DFT results

DFT (PBEsol) run on Ta4FeRh (P4/mcc), (101) slab, d_slab = 7.8 Å finished: density of states within about 0.2 eV of the Fermi energy = 1.146 states/eV per atom
HSE06 hybrid DFT run on Nb7C3N4 (P-6m2) finished: density of states within about 0.4 eV of the Fermi energy = 0.351 states/eV per atom, G_VRH = 199.2 GPa, modulus of elasticity (Hill average) = 495.9 GPa, elastic stiffness constant C11 = 588.9 GPa, elastic stiffness constant C12 = 206.6 GPa, elastic stiffness constant C13 = 118.3 GPa
HSE06 hybrid DFT run on Cs2PdH2 (I4/mmm), substitutional barium impurity at the cesium site, sublattice concentration 1/10 finished: calculated largest eigenvalue gap in the neighborhood of the Fermi level = 1.908 eV, calculated electronic gap between occupied and empty levels = 0.000 eV
DFT (PBEsol) run on Ni2CuAl5 (R3m), (11-20) slab, d_slab = 6.9 Å finished: work function Φ = 4.3 eV